At the r2SCAN with hybrid band edges level, the a-Mg2Y2O5/4H-SiC heterojunction (remark: a learned potential made the glass; this method failed a lab check: barrier for electrons) shows a conduction-band offset ΔEc (insulator relative to the semiconductor) of 0.006 eV.